Computed values

Crystal	Space group	Case	Theory	Remark	Solution energy E_sol at solute saturation [eV]	Solute relaxation volume [Å³ per solute atom]
C49 TiSi2	Cmcm	dilute As solute	r2SCAN	it replaces Si	0.99	3.9